Computed values

KBrF4 (space group I4/mcm) by HSE06 hybrid DFT → calculated VBM–CBM gap 5.29 eV
CaSnAs (space group P4/nmm) by r2SCAN meta-GGA → V/N 27.1 Å3/atom
Te1 Th2 (space group I4/mmm) by r²SCAN+rVV10 → enthalpy of formation -0.60 eV/atom
lithium aluminum diselenide (LiAlSe₂) (space group P3m1) by DFT (PBE) → enthalpy of formation -0.95 eV/atom